First-principles data

Formula	Case	Method	Remark	Result
Si(100)-(2×1) with H-Si-Si-H surface dimers (one H per dimer atom)	reaction Si-H* + AcOH → Si-OAc* + H2 (AcOH = acetic acid), surface cell area 1.18 nm²	rev-vdW-DF2//r2SCAN+rVV10	r2SCAN+rVV10 missed its lab check on barriers	activation barrier (from the adsorbed state) 1.06 eV; transition-state energy (relative to the separated reactants) 0.73 eV
Ge(110):H (1 H per top Ge)	etch step (*Ge)(*GeH)GeF2 + HCl(g) → (*Ge)GeClF2 + *GeH2 (HCl breaking the Ge-Ge chain bond; once the site has reacted with 1 HF), cell area 1.36 nm²	RPBE//r2SCAN+rVV10	r2SCAN+rVV10 missed its lab check on barriers	activation barrier (from the adsorbed state) 1.67 eV; transition-state energy (relative to the separated reactants) 1.63 eV; reverse barrier 0.70 eV
H-terminated Si(001)-(2×1) with rebonded SB steps	reaction H* + H* → H2(g) (recombinative desorption) at two neighbouring rebonded atoms at a step's foot (Ge-H and Ge-H), 4.73 nm² supercell	RPBE//r2SCAN+rVV10	r2SCAN+rVV10 missed its lab check on barriers	activation barrier 1.36 eV; reverse barrier (from the adsorbed products) -0.01 eV; overall barrier (largest rise from any state to a later one, desorption included) 1.37 eV
methylated amorphous SiO2 (a model of SiOCH), with 2.8 Si-CH3 and 1.4 OH per nm²	reaction O-[C4H12NSi]* + Ru(acac)3 → O-Ru(acac)2* + [C4H12NSi]acac (Ru(acac)3 = tris(acetylacetonato)ruthenium) at a full inhibitor layer of bis(dimethylamino)dimethylsilane (bound by SiMe2(NMe2)2 + H* → SiC4H12N* + C2H7N; 0.7 per nm²), 1.45 nm² cell	rev-vdW-DF2//r2SCAN+rVV10	not checked against measurements; a higher saddle may lie on the way; crowded by its periodic images; one patch of a glass that a learned potential made; the slab may have a lower form	activation barrier (from the adsorbed state) 3.67 eV
amorphous Si3N4 with 4.3 NH2 and 4.3 NH per nm²	reaction N-H* + HfCl4 → N-HfCl3* + HCl (first ligand exchange), 1.16 nm² supercell	RPBE//r2SCAN+rVV10	r2SCAN+rVV10 missed its lab check on barriers; a lower path may exist; its edge-sharing tetrahedra may be unusually reactive; one patch of a glass that a learned potential made	activation barrier (from the adsorbed state) 1.11 eV; transition-state energy (relative to the separated reactants) 0.78 eV; reverse barrier (from an intermediate) -0.14 eV; overall barrier (largest rise from any state to a later one, desorption included) 1.11 eV
clean tungsten (110) surface	reaction IiPr → C9H15N2* + H* (by C-H scission; IiPr = 1,3-diisopropylimidazol-2-ylidene), surface cell area 1.13 nm²	optB88-vdW//r2SCAN+rVV10	r2SCAN+rVV10 missed its lab check on barriers	activation barrier (from the adsorbed state) 0.59 eV; transition-state energy (relative to the separated reactants) -2.79 eV
pristine TiN(100)	reaction [C5H9O2]* + Ru(tmm)(CO)3 → [C5H9O2]Ru(tmm)(CO)2* + CO (Ru(tmm)(CO)3 = tricarbonyl(trimethylenemethane)ruthenium) at a full inhibitor layer of pivalic acid (bound by tBuCOOH → C5H9O2* + ½ H2; 3.9 per nm²), surface cell area 1.78 nm²	rev-vdW-DF2//r2SCAN+rVV10	not checked against measurements; from a constrained structure, not a true saddle; its electronic state is in doubt; the reference layer relaxed to a lower form	activation barrier (from the adsorbed state) 9.28 eV
GaN(0001) surface with spectator H adatoms away from the reaction site	reaction NH3(g) + CH3* → NH2* + CH4(g) (exchange with a surface group; the molecule's H atom bonds to the surface group's C atom, and the rest of the molecule stays on the surface) at a surface In atom next to Ga, fractional H surface coverage 0.75, Ga-H at a neighbouring site, slab supercell with 1.05 nm² surface area per side	rev-vdW-DF2//r2SCAN+rVV10	not checked against measurements	activation barrier (from the adsorbed state) 1.43 eV; transition-state energy (relative to the separated reactants) -0.25 eV; reverse barrier (from the adsorbed products) 0.81 eV
Mo native oxide, modeled as a-MoO3 with 4.1 OH/nm²	reaction SiMe2(NMe2)2 → SiMe2(NMe2)* + NMe2* (SiMe2(NMe2)2 = bis(dimethylamino)dimethylsilane), surface cell area 1.46 nm²	optB88-vdW//r2SCAN+rVV10	r2SCAN+rVV10 missed its lab check on barriers; a structure isn't fully relaxed; an electron probably moves on adsorption; one patch of a glass that a learned potential made; the adsorbed molecule is an ion	activation barrier (from the adsorbed state) 1.13 eV
amorphous HfO2 film surface with an areal OH density of 6.7/nm²	reaction CH3S* + H* → MeSH at a full inhibitor layer of methanethiol (bound by MeSH + OH* → CH3S* + H2O; 3.3 per nm²), surface cell area 1.19 nm²	optB88-vdW//r2SCAN+rVV10	r2SCAN+rVV10 missed its lab check on layers' densities and losses; an unconfirmed saddle; one patch of a glass that a learned potential made	activation barrier 0.72 eV